First-principles data

We ran LDA on Ir on 2-plane AlP on GaP(110) and found that its decimal logarithm of the density of states at the middle of the band gap is 13.42 per eV and cm², its work of separation (WoS) is 2.42 J/m² and its index of interface behaviour S is 0.11.
When Ti/Si(2 ML)/GaP(110) is calculated with GGA-PBEsol, the decimal logarithm of the density of states at the middle of the band gap is 13.75 per eV and cm² and the work of separation (WoS) is 2.88 J/m².
When the Ca electrode separated from the Si(110) substrate by 3 ZnS planes is calculated with GGA-PBEsol, the decimal logarithm of the density of states at the middle of the band gap is 13.09 per eV and cm² and the work of separation (WoS) is 1.28 J/m².
When the Au/2-layer ZnS/GaP(110) stack is calculated with GGA-PBEsol, the decimal logarithm of the density of states at the middle of the band gap is 13.34 per eV and cm², the work of separation (WoS) is 1.26 J/m² and the index of interface behaviour S is 0.23.
We ran GGA-PBEsol on the Ti/3-layer MgS/GaAs(110) stack and found that its decimal logarithm of the density of states at the middle of the band gap is 12.55 per eV and cm² and its work of separation (WoS) is 1.36 J/m².